Calculated properties

## ordered K₀.₅Na₁.₅O in Imma, no. 74
hybrid DFT (HSE06) results
calculated band gap: 2.24 eV

## Pd₆Sn₂Si(101̄0) slab in P6̄2m, no. 189, 18.0 Å film
OFR2 results
calculated band gap: 0.00 eV

## IrRhNi₂Al₄ in P4/mmm, no. 123
hybrid DFT (HSE06) results
calculated band gap: 0.00 eV

## ordered In₀.₂₅Ga₀.₇₅Te₀.₅Se₀.₅ in P1, no. 1
HSE06+D3 results
calculated band gap: 1.03 eV